Simulation summary

Crystal  Symmetry  Case  Method  Result
(112̄0)-oriented WHfC surface  P3m1, no. 156  7.7 Å thick  GGA-PBE  work function 3.49 eV
TaHfTe₄  -  scandium-for-hafnium substitution in a sheet, Sc doping level: 16.7%  GGA-PBE  density of states within about 0.4 eV of the Fermi level 0.451 states/eV per atom
SnGe₂Si₉  P31m, no. 157  -  GFN1-xTB (tight binding)  volume 23.0 Å³ per atom
Ru₅W₄Ti  P4/mmm, no. 123  tantalum-for-tungsten substitution (site 1 of 2), Ta doping level: 25%  MS2  density of states within about 0.4 eV of the Fermi level 0.860 states/eV per atom
Li2AuAgCd4  R3m  -  GGA-PBE  lattice constant a 4.741 Å; lattice constant c 23.32 Å
(0 1 0)-oriented ordered Sc₀.₈Al₀.₂N surface  Immm, no. 71  6.7 Å thick  LAK  computed band gap 1.09 eV
(1 1 0)-oriented Nowotny–Juza lithium zinc phosphide surface  -  6.1 Å thick  GGA-PBE  surface energy 0.61 J/m²
InGa₂SbBi₂  P3m1, no. 156  neutral vacancy on the antimony sublattice, 24-atom cell, μ_i = μ_i(pure element)  MACE-MPA-0 (machine-learned potential)  formation energy 1.37 eV